Simulation summary

HSE06 run on a Si dangling bond (backed by three C) near the interface of SiO2 on 4H-SiC(11-20), 0.8 Å into the 4H-SiC from interface 2 (remark: one site in one model; this method failed its lab check) finished: vertical +1 → 0 trap level referenced to the VBM of 4H-SiC = 2.44 eV, E_rel (q: +1 → 0, after the vertical transition) = 0.75 eV, vertical 0 → +1 trap level referenced to the VBM of 4H-SiC = 0.81 eV, E_rel (q: 0 → +1, after the vertical transition) = 0.88 eV, mass-weighted atomic displacement on charge capture or emission, ΔQ (+1/0) = 1.8 amu^½ Å